Compound & Case & Theory & Remark & Lower limit of log10 of the uptake rate on Mo(110) over that on Si3N4 (400 °C) & Upper limit of log10 of the uptake rate on Mo(110) over that on Si3N4 (400 °C) \\
\hline
Mo(110) (bare) against a-Si$_{3}$N$_{4}$ terminated by NH$_{2}$ at 4.3 per nm² and NH at 4.3 per nm² & initial uptake of MoCl5 after the inhibitor trichloro(propyl)silane (100 Pa; a full layer wherever it stays), precursor at 10 Pa & transition-state theory on r2SCAN+rVV10 (no better than guessing on published processes) & this method missed its lab check on sticking probabilities; first steps on ideal surfaces, not a film's selectivity; one patch of a glass that a learned potential made; the limits are for a further step that takes 1 s or no time; the slab has a lower form; this approach missed its lab check on selectivity; uptake on Mo(110) is rough; uptake on Si3N4 is rough & 13.5 & 15.0 \\